First-principles data

antimony trisulfide (Sb2S3) [#12], free-standing 2D crystal, 2-layer stack / PBEsol+D3 / calculated band gap Eg: 0.93 eV; vs expt.: bulk Sb2S3 (stibnite, Pnma): band gap = 1.72 eV